When an In atom (bonded to 6 O; 4.00 Å from the defect) at an O vacancy holding one H (charge -1; as H on metal; the missing O was bonded to 2 Ga and 1 Zn; nearest metals Ga at 1.6 Å, Zn at 1.6 Å, Ga at 1.9 Å, Zn at 3.6 Å and Ga at 3.8 Å) in amorphous InGaZnO4 is calculated with DFT-r2SCAN (remark: such values missed their lab check, which had only other elements; a learned potential made the glass; metals trap two of the electrons, and in HSE06 such forms are almost never as stable as charge +1; includes a lasting rearrangement of the glass), the ¹¹⁵In quadrupolar coupling constant C_Q is 154 MHz and the asymmetry parameter η of the electric field gradient tensor is 0.75.